{"formula": "bare Mo(110) versus amorphous Si3N4 with 4.3 NH2 and 4.3 NH per nm²", "case": "initial uptake of bis(tert-butylimido)bis(dimethylamido)molybdenum after the inhibitor 3-hexyne (100 Pa; a layer with a one-molecule gap in each cell wherever it stays), precursor at 10 Pa", "xc": "transition-state theory on r²SCAN+rVV10 (no better than guessing on published processes)", "remark": "this method missed its lab check on sticking probabilities; first steps on ideal surfaces, not a film's selectivity; one patch of a glass that a learned potential made; the slab has a lower form; this approach missed its lab check on selectivity; uptake on Mo(110) is rough", "log10 of the uptake rate on Mo(110) over that on Si3N4 (150 °C)": -26.9, "log10 of the uptake rate on Mo(110) over that on Si3N4 (250 °C)": -22.2, "log10 of the uptake rate on Mo(110) over that on Si3N4 (350 °C)": -19.0}